DFT results

We ran r2SCAN+D4 on NH4SF3 [P1, no. 1] (window: 500 900) and found that its wavenumber of the most intense infrared band in the 500–900 cm⁻¹ region is 578 cm-1, its IR intensity of the strongest mode between 500 and 900 cm⁻¹ is 415 km/mol per formula unit, its volume-normalized sum of IR mode intensities from 500 to 900 cm⁻¹ is 6.31 km/mol per Å³ and its ω_max(Γ) without LO-TO splitting is 3437 cm-1.